First-principles data

We ran r2SCAN+rVV10 with HSE06 band edges on In(101) bonded to CaTiO3(100) and found that its ΦBn is 0.06 eV.

When NbSn2/Ge(110) is calculated with r2SCAN with HSE06 band edges (remark: this method failed its lab check), the ΦBn is 0.59 eV and the ΦBp is 0.06 eV.

When tetragonal Zr2Si(211) on top of h-YInO3(11-20) is calculated with r2SCAN+rVV10 with HSE06 band edges (remark: this method failed a lab check: a barrier's change between two metals on one substrate), the ΦBn is 0.16 eV and the ΦBp is 3.41 eV.

We ran r2SCAN with HSE06 band edges on Er on AlP(110) (remark: this method failed a lab check: a barrier's change between two contacts on one III–V crystal; this method failed a lab check: a barrier's change between two nitrides or other such compounds on Si or Ge; 4f levels left out) and found that its ΦBn is 0.24 eV and its ΦBp is 2.02 eV.